Computed values

Mo-Rh-Pt compound MoRh3Pt12 (No. 123) by r²SCAN -> net magnetic moment 0.19 μB/atom